According to r2SCAN+U, the (01-11) surface plane of Sr3Cr2MoO9 in P-3m1 (Cr2MoO6-terminated, with Sr3O3 beneath, from the bulk band edges) has an ionization potential (IP) of 5.4 eV. At the r2SCAN+rVV10 level, the (010) surface plane of SrCaZnSbAs in Cmc21 (Sr-terminated, with As beneath, from the bulk band edges) shows an ionization potential (IP) of 1.9 eV.